r2SCAN on r2SCAN+rVV10 geometries gives a surface O atom (bonded to 2 Si, and to Al of the adsorbate; 0.8 Å below the adsorbate-free surface's top heavy atom) beside reacted AlCl3 (split into AlCl2 (on O) and Cl (on Si)) on dried amorphous SiO2 substrate with exposed, strained silicon sites and 1.4 × 10¹⁴ free OH groups per cm² (adsorbed at an areal density of 0.69/nm²) (remark: one small patch, and a learned potential made the glass; the surface is metastable, as it has a lower form; other products may be lower) a net Bader charge of the oxygen atom in the ground state of -1.65 e and a Bader charge of O with the core hole (hole charge included) of -0.97 e.